4H-SiC, B-Ge pair (B<sub>Si</sub>–Ge<sub>Si</sub>), 4H polytype, charge 0, spin 1/2, on the hexagonal site of Si and the hexagonal site of Si, about C1 symmetry, nucleus: C with 3 Si at 1.86 Å, with the most spin by HSE06 -> A<sub>iso</sub>(¹³C) 81.7 MHz, dipolar ¹³C hyperfine coupling constant T (A∥ = a<sub>iso</sub> + 2T) 52.6 MHz, integrated spin magnetization in the atom's Voronoi volume 0.588 electrons, integrated s spin density inside the atomic PAW sphere 0.022 electrons, PAW-sphere p spin population of the atom 0.298 electrons
rutile TiO<sub>2</sub> (space group P4<sub>2</sub>/mnm), Ni on the Ti site, net spin moment: 1 μB for charge -1, 2 μB for charge -2 by HSE06 (remark: depends on the cell's size; the host also self-traps holes; such energies were too low in their lab check) -> Franck-Condon photoionization energy for hole release from charge -1 2.03 eV
surface-fluorinated monoclinic HfO<sub>2</sub>(-111) (F coverage: 18.3 atoms/nm²), ligand transfer F* + CCl4 → Cl* + CFCl3, which hands Cl to a top Hf atom (originally bonded to 5 F and 3 O), 1.31 nm² slab cell by HSE06-D3(BJ)//r2SCAN+rVV10 (remark: not checked against measurements; the starting site has a lower form; the surface is metastable, as it has a lower form) -> pre-reaction adsorption energy, negative for a bound state -0.51 eV, ΔE from separated reactants to adsorbed products, prior to desorption 0.37 eV, ΔE (separated reactants → separated products, most stable surface structure found) 0.09 eV
molybdenum diffusion along the Σ11 (113)[1-10] symmetric tilt grain boundary in face-centered cubic iridium by PBEsol (remark: the same calculation in r2SCAN missed its lab check) -> energy of Mo in the substitutional position above its ground-state configuration there 0.00 eV, energy difference between the substitutional Mo–vacancy pair on Ir sites and the most stable state of Mo there 1.67 eV
beta-Si<sub>3</sub>N<sub>4</sub>, C-Mg pair (C<sub>Si</sub>–Mg<sub>Si</sub>), charge -1, spin 1/2, about C1 symmetry, nucleus: N with 2 Si at 1.68 Å and 1 Mg at 1.97 Å, 2.59 Å from the atom with the most spin by PBEsol on HSE06 geometries -> isotropic ¹⁴N hfcc 19.0 MHz, ¹⁴N anisotropic hyperfine constant b (A∥ = a + 2b) 14.0 MHz, ¹⁴N nuclear quadrupole coupling constant -2.01 MHz, integrated spin magnetization in the atom's Voronoi volume 0.281 electrons
amorphous indium gallium oxide with an atomic In:Ga ratio of 2:1, In atom (bonded to 6 O; to 5 O without the defect; 3.45 Å from the defect) at interstitial H (charge -1; as a hydroxyl; nearest metals Ga at 2.4 Å, In at 2.5 Å, In at 2.7 Å, In at 2.9 Å and In at 3.0 Å) by r2SCAN (remark: not checked against measurements; a learned potential made the glass; the structure isn't a minimum in HSE06; it may ionize in a larger cell; metals trap two of the electrons, and in HSE06 such forms are almost never as stable as charge +1; without the cell's charged background, about 0.2 eV higher per unit of positive charge; with the core hole its sign may differ) -> In 1s binding energy shift without final-state effects, relative to the In average in the defect-free film 0.12 eV, initial-state contribution to the In 1s binding energy shift, referenced to the same atom with no defect present -0.15 eV
bare TiN(100), I atom (bonded to Ti of the surface) of the adsorbed product of the step SiH2I2 → SiH2I* + I*, coverage 0.86 per nm² by PBEsol ΔSCF on r2SCAN+rVV10 geometries (remark: its lab check passed, but had no case like this; the program warned about the relaxation's electronic state; the product may have lower forms) -> BE(I 3d5/2) relative to the Fermi edge with single-line experimental calibration 618.99 eV
amorphous 2:3:1 indium-gallium-zinc oxide, O atom (neighbours Ga at 1.86 Å (which has 4 O), In at 2.04 Å (5 O), In at 2.31 Å (5 O); 1.98 Å from the defect) at an O vacancy (charge +2; the missing O was bonded to 1 In and 2 Ga; nearest metals Ga at 2.2 Å, In at 2.2 Å, Ga at 2.8 Å, Zn at 3.0 Å and In at 3.1 Å), broadening of 1 eV, energy axis shifted so the ZnO peak matches experiment by r2SCAN with a full core hole (remark: not checked against measurements; a learned potential made the glass) -> σ<sub>peak</sub> (O K-edge absorption, 1st of 5 peaks) 1.26 Mb, maximum cross-section σ<sub>max</sub> of O K-edge absorption peak 2 of 5 0.58 Mb, O K-edge absorption cross section at the 3rd of 5 peaks 0.63 Mb, photoabsorption cross-section σ at O K-edge peak 4 of 5 0.62 Mb, photoabsorption cross-section σ at O K-edge peak 5 of 5 0.45 Mb
an antiparallel bilayer of Sb2Te3 with its upper layer shifted 1/6 of the cell's long diagonal from AbCaB BaCbA stacking, sites lettered from the bottom, anions in capitals, AbCaB CbAcB is at 1/3 by r2SCAN+rVV10 (remark: not checked against measurements) -> energy relative to AbCaB CbAcB stacking 85.71 meV per unit cell, vdW gap d<sub>vdW</sub> (atomic plane to atomic plane) 3.611 Å, potential step (top vacuum minus bottom vacuum) 9.1 mV
2H-WSe2 (space group P63/mmc), Ta on W's site next to a vacancy of Se, 2H polytype, at the measured lattice, charge -1, atom: Ta with 5 Se at 2.54 to 2.57 Å and 2 W at 3.09 Å, part of the defect by HSE06 ΔSCF on r2SCAN geometries (remark: such values missed their lab check, which had only other elements; the frozen core may make Ta's shifts 10 to 20% too large) -> ΔE<sub>B</sub>(Ta 4f) relative to Ta_W (q = -1) 0.11 eV
amorphous InGaZnO<sub>4</sub> surface model (OH coverage = 6.9 nm⁻²), band of the bend of OH bonded to two Zn (mixed with the bend of OH bonded to Ga and In; the lower in wavenumber of 2 such; one mode per cell) at the reacting site before the step O-H* + O-AlMe2* → (O)2AlMe* + CH4 (earlier: AlMe3 monomer binds at O-H and loses Me as CH4), 1.2 nm² per periodic cell by PBEsol (remark: such values missed their lab check in r2SCAN+rVV10; one small patch, and a learned potential made the glass) -> harmonic wavenumber 830 cm^-1
hafnon (HfSiO<sub>4</sub>), F-vacancy pair (F<sub>O</sub>–v<sub>O</sub>), charge 0, spin 1/2, about Cs symmetry, nucleus: Hf with 6 O at 2.09 to 2.26 Å and 1 F at 2.27 Å, 3.05 Å from the atom with the most spin by r2SCAN on HSE06 geometries (remark: this charge is never the stable one) -> integrated spin magnetization in the atom's Voronoi volume 0.177 electrons
bare Ge(100), with buckled dimers (p(2×2)), Cl atom (bonded to Zr, and to Ge of the surface) of intact adsorbed ZrCl4, coverage 0.78 per nm² by HSE06 ΔSCF on r2SCAN+rVV10 geometries (remark: its lab check passed, but had no case like this) -> binding energy E<sub>b</sub> of the chlorine 2p3/2 level with respect to the vacuum level of the surface without adsorbates (calibrated to one measured line) 203.99 eV
h-BN (space group P6<sub>3</sub>/mmc), H interstitial, net spin moment: 1 μB for charge 0, 0 μB for charge -1 by r2SCAN (remark: one charge is never the lowest (negative U); such values missed their lab check) -> spectral width of the emission at T = 0 K (e⁻ capture, initial q = 0) 0.65 eV, full width at half maximum of the emission band at 0 K for hole capture at charge -1 0.50 eV
aqueous [Ca(C<sub>2</sub>H<sub>4</sub>NO<sub>2</sub>)(OH)(H<sub>2</sub>O)<sub>5</sub>] complex, capped trigonal prismatic, singlet, ligand bound by 1 carboxyl O; ligand, in any protonation state: glycinate by B3LYP-D4/C-PCM with no outer waters -> Ca-O(carboxy) bond length 2.394 Å, Ca–OH distance 2.302 Å, shortest calcium–water bond length 2.406 Å, length of the longest calcium–water bond 2.626 Å
amorphous In-Ga-Zn oxide (In:Ga:Zn = 2:1:3), Zn atom (bonded to 5 O; 3.65 Å from the defect) at interstitial H (charge -1; as H on metal; nearest metals Zn at 1.7 Å, Zn at 1.9 Å, Zn at 2.5 Å, Zn at 2.8 Å and Zn at 3.1 Å) by HSE06 on r2SCAN geometries (remark: such values missed their lab check; a learned potential made the glass; usually not the lowest form at this charge; includes a lasting rearrangement of the glass) -> nuclear quadrupole coupling constant C_Q of ⁶⁷Zn 25.9 MHz